Simulation summary

| crystal | space group | functional | shortest distance from N to its first shell of neighbours [Å] | longest distance from N to its first shell of neighbours [Å] |
|---|---|---|---|---|
| Si5GeN8 | Pm | GGA-PBE | 1.725 | 1.846 |
| ordered Ga0.5Al0.5N | Cm | GGA-PBE | 1.898 | 1.975 |
| Hf3 N7 Zr4 | C2/m | GGA-PBE | 2.249 | 2.317 |
| Al1 Ga2 N4 Y1 | Pm | GGA-PBEsol | 1.837 | 2.283 |
| Sc3In2Al3N8 | C2/m | GGA-PBEsol | 2.021 | 2.366 |
| N5 Nb2 Ta2 Ti1 | C2/m | GGA-PBE | 2.104 | 2.310 |
| TaMo5N6 | C2/m | LDA | 2.137 | 2.188 |
| ordered Ge1.5Si1.5N4 | Cc | GGA-PBE | 1.729 | 1.882 |
| Hf2Nb2CN3 | Pm | r²SCAN | 2.207 | 2.430 |
| C1 N5 Nb3 Ta3 | Cm | GGA-PBEsol | 2.172 | 2.227 |